Computed values

Within DFT (r2SCAN), orthorhombic NaH2PO4·H2O (space group Pna21) is found to have an energy offset between the first and second valence bands of 0.00 eV.

cubic Cs3SbO3 (space group P213) was studied in r²SCAN+rVV10, where its energy offset between the first and second valence bands equals 0.00 eV.

orthorhombic CsMoO2Cl3 (space group Imma) was studied in r²SCAN+rVV10, where its energy offset between the first and second valence bands equals 0.29 eV.

triclinic C16H17ClO (space group P-1) was studied in r²SCAN+rVV10, where its energy offset between the first and second valence bands equals 0.01 eV.

Within r²SCAN+rVV10, tetragonal Ag2MgGeTe4 (space group I-42m) is found to have an energy offset between the first and second valence bands of 0.00 eV.

LiZnPO4·H2O (space group Pca21) was studied in DFT (r2SCAN), where its energy offset between the first and second valence bands equals 0.00 eV.

TeSe5 (space group C2) was studied in r²SCAN+rVV10, where its energy offset between the first and second valence bands equals 0.10 eV.

monoclinic C8H7NO6 (space group P21/m) was studied in r²SCAN+rVV10, where its energy offset between the first and second valence bands equals 0.00 eV.

Within DFT (r2SCAN), monoclinic Li2B12H12 (space group P21/c) is found to have an energy offset between the first and second valence bands of 0.00 eV.

orthorhombic CsNb4Br11 (space group Pmma) was studied in r²SCAN+rVV10, where its energy offset between the first and second valence bands equals 0.00 eV.

triclinic C16H14N2O4Zn (space group P-1) was studied in r²SCAN+rVV10, where its energy offset between the first and second valence bands equals 0.00 eV.

monoclinic KSrScSi2O7 (space group P21/c) was studied in DFT (r2SCAN), where its energy offset between the first and second valence bands equals 0.00 eV.